First-principles data

Hf on Al's site next to Ti on Al's site in wurtzite AlN in P63mc (charge 0, spin 1, about C1 symmetry, nucleus: Al with 4 N at 1.82 to 1.90 Å, 3.23 Å from the atom with the most spin) was studied in PBEsol on HSE06 geometries, where its e²qQ/h of ²⁷Al equals 3.05 MHz and its Voronoi atomic spin population ρ equals 0.017 electrons. Within HSE06, Ca on Al's site next to a vacancy of O in α-Al2O3 in R-3c (charge +2, spin 1/2, about C1 symmetry, nucleus: Al with 6 O at 1.85 to 1.95 Å, 1.94 Å from the atom with the most spin) is found to have an e²qQ/h of ²⁷Al of 5.17 MHz, an electric field gradient asymmetry parameter of 0.64, a Voronoi atomic spin population ρ of -0.005 electrons, a s-orbital spin population in the atom's PAW sphere of -0.002 electrons, a PAW-sphere p spin population of the atom of -0.004 electrons and a d-projected spin magnetization within the atom's PAW sphere of -0.001 electrons.